Calculated properties

interstitial H in amorphous In-Ga-Zn oxide (In:Ga:Zn = 5:1:3), mean over sites by HSE06 hybrid DFT (remark: a learned potential made the glass; not checked against measurements; some of its traps are shallow in r2SCAN, and may ionise in a larger cell) => reaction energy ΔE for converting the hydride to OH beside two trapped electrons in the -1 charge state -0.53 eV
H interstitial in amorphous In-Ga-Zn-O (In:Ga:Zn = 3:2:1), averaged across sites by HSE06 hybrid DFT (remark: a learned potential made the glass; not checked against measurements; some of its traps are shallow in r2SCAN, and may ionise in a larger cell) => reaction energy ΔE for converting the hydride to OH beside two trapped electrons in the -1 charge state -0.46 eV
H at an interstitial site in amorphous In-Ga oxide (In:Ga = 2:1 at. ratio), averaged across sites by r2SCAN meta-GGA (remark: a learned potential made the glass; not checked against measurements; some of its traps are shallow in r2SCAN, and may ionise in a larger cell) => reaction energy ΔE for converting the hydride to OH beside two trapped electrons in the -1 charge state -0.16 eV
H interstitial in amorphous In-Ga-Zn-O (In:Ga:Zn = 3:1:2), averaged across sites by HISS (remark: a learned potential made the glass; not checked against measurements; some of its traps are shallow in r2SCAN, and may ionise in a larger cell) => reaction energy ΔE for converting the hydride to OH beside two trapped electrons in the -1 charge state -0.02 eV
H at an interstitial site in amorphous In-Ga oxide (In:Ga = 1:5 at. ratio), averaged across sites by DD-PBE0 (remark: a learned potential made the glass; not checked against measurements; some of its traps are shallow in r2SCAN, and may ionise in a larger cell) => reaction energy ΔE for converting the hydride to OH beside two trapped electrons in the -1 charge state -0.26 eV
interstitial H in amorphous In-Ga-Zn oxide (In:Ga:Zn = 4:1:1), mean over sites by HSE06 hybrid DFT (remark: a learned potential made the glass; not checked against measurements; some of its traps are shallow in r2SCAN, and may ionise in a larger cell) => reaction energy ΔE for converting the hydride to OH beside two trapped electrons in the -1 charge state -0.50 eV